DFT results

Crystal, Symmetry, System, Method, Remark, Result
Au3 Mn1 Na1 Te4, P-43m, constrained to the NaAu3TiTe4 lattice, PBEsol+DMFT, -, calculated band gap 0.00 eV
Al6 Ir1 Ni4 Ru1, I4mm, -, optB88-vdW, -, average DOS within approximately ±0.4 eV of the Fermi level 0.408 states/eV per atom
Au3 Mo2 Pd3, Pmmn, -, DFT (PBEsol), -, net spin moment 0.11 μB per atom
Zn2HgSe3, P1, -, PET-OMat-S (machine-learned potential), without LO-TO splitting, maximum zone-center phonon frequency (no LO-TO splitting) 238 cm-1
YZr4O10, I4/m, -, DFT (PBEsol), -, volume per atom 11.2 A^3/atom
Li2 Mg1 S4 Ti1, I-4, -, PET-MAD-S 1.6 (machine-learned potential), -, bulk modulus B 40 GPa
Mg4Zn3O7, R-3m, -, rigid-ion Morse (force field), -, polycrystalline shear modulus in the Voigt-Reuss-Hill approximation 105.8 GPa; VRH-averaged elastic modulus E 264.7 GPa; elastic constant C11 321.6 GPa; elastic constant C12 108.1 GPa; elastic constant C13 102.1 GPa; elastic constant C33 327.8 GPa
Al6 Co1 Pt1 Ru4, P4/mmm, "(001) in-plane biaxial strain of +1%, no out-of-plane cell relaxation", r2SCAN meta-GGA, doubtful, strain-induced change in total energy 3.745 meV per atom